Simulation summary

At the r2SCAN+rVV10 level, In12SeS3 (R-3m) shows a mean density of states in a window of roughly ±0.4 eV centred on EF of 0.349 states/eV per atom.
According to LDA, a neutral In vacancy (12-fold site) in Y3PdIn5 (P31m) (27-atom cell) has a mean density of states in a window of roughly ±0.4 eV centred on EF of 0.433 states/eV per atom.
According to rev-vdW-DF2, Ir3Pt (P4/mmm) has a mean density of states in a window of roughly ±0.4 eV centred on EF of 1.059 states/eV per atom.
At the r2SCAN+SOC level, Si-site C (next to 4 Mo, 2 Si and 4 Ti) in Ti4Mo2Si5 (C2/c) (substitution level 1/20) shows a mean density of states in a window of roughly ±0.4 eV centred on EF of 0.465 states/eV per atom.
According to r2SCAN+D3(BJ), a neutral Ag-site vacancy (site 4 of 4) in Ag7In3 (P-1) (supercell of 30 atoms) has a mean density of states in a window of roughly ±0.4 eV centred on EF of 0.279 states/eV per atom.
According to PBEsol, TiRh3In2 (Cmmm) has a mean density of states in a window of roughly ±0.4 eV centred on EF of 0.486 states/eV per atom.
According to HISS, VTi3C3N (R3m) has a mean density of states in a window of roughly ±0.4 eV centred on EF of 0.232 states/eV per atom.
According to r2SCAN+SOC, a neutral Sb-site vacancy in Ga4NP2Sb (Pmm2) (supercell of 32 atoms) has a mean density of states in a window of roughly ±0.4 eV centred on EF of 0.137 states/eV per atom.